Simulation summary

1. tetragonal SnSi₄Se₆S₄ in I4̄, tetragonal: HSE06 computed energy gap 2.86 eV
2. cubic AlZr₇ in Fm3̄m, cubic: r2SCAN computed energy gap 0.00 eV
3. tetragonal CdCe₂N₂Se₂ in P4₂/nmc, tetragonal: HSE06 computed energy gap 1.95 eV
4. hexagonal NbZrSe₂ in P6̄m2, hexagonal: r2SCAN computed energy gap 0.00 eV
5. monoclinic Sn₂AlHg₃F₉ in C2/m, monoclinic: B3LYP computed energy gap 3.43 eV
6. KGaSnSi4P2 in P3m1: HSE06 computed energy gap 0.36 eV
7. cubic NbGaSrBaO₆ in F4̄3m, cubic: PBE0 computed energy gap 5.70 eV
8. Ta7O16(BO3) in Pm: HSE06 computed energy gap 3.77 eV
9. InAl4BiSb4 in R3m: HSE06+D3 computed energy gap 0.86 eV
10. orthorhombic Al₉Sc₂Y in Cmmm, orthorhombic: r2SCAN computed energy gap 0.00 eV
11. rhombohedral LaTl₃S₃ in R3̄, rhombohedral: HSE06 computed energy gap 2.10 eV
12. tetragonal Cd₂BF₄As in I4̄2d, tetragonal: r2SCAN+rVV10 computed energy gap 2.36 eV
13. Ba(BrO3)2·H2O in Cc: r2SCAN+rVV10 computed energy gap 4.74 eV
14. rhombohedral BiLuCl₆ in R3, rhombohedral: r2SCAN computed energy gap 4.55 eV
15. Cu2Pt4SiB2S10 in P2221: HSE06 computed energy gap 1.72 eV
16. rhombohedral ZrHf₂N₄ in R3̄m, rhombohedral: HSE06 computed energy gap 1.95 eV
17. cubic RhTmTe in F4̄3m, cubic: r2SCAN+rVV10 (remark: 4f levels left out) computed energy gap 0.28 eV
18. tetragonal FeNaS₂ in I4̄2d, tetragonal: HSE06 computed energy gap 2.48 eV
19. zinc-blende TcN: HSE06 with spin-orbit coupling computed energy gap 0.20 eV
20. orthorhombic CoAsS in Pbca, orthorhombic: r2SCAN computed energy gap 0.87 eV [experiment: CoAsS (cobaltite, Pca21): band gap 0.5 eV]
21. triclinic CaSi₂B₂O₈ in P1̄, triclinic: HSE06 computed energy gap 8.03 eV
22. rhombohedral Ga₃AsS₃ in R3m, rhombohedral: r2SCANh computed energy gap 2.06 eV
23. orthorhombic Sn₂MgO₃ in Pnma, orthorhombic: HSE06 computed energy gap 1.63 eV
24. trigonal Al₃GaSe₄ in P3m1, trigonal: HSE06 computed energy gap 2.37 eV